DFT results

compound & space group & functional & remark & net magnetic moment μ [Bohr magnetons per atom] \\
\hline
Zr$_2$SiN$_4$ & Fd-3m, No. 227 & DFT-r2SCAN & - & 0.00 \\
Zn$_3$(PO$_4$)$_2$ & C2/c, No. 15 & DFT-HSE06 & - & 0.00 \\
BaScHfSbSe6 & Pc & HSEsol & - & 0.00 \\
ZnTaMo$_3$O$_8$ & P2$_1$, No. 4 & r2SCAN+U & the magnetic order is undecided & 0.00 \\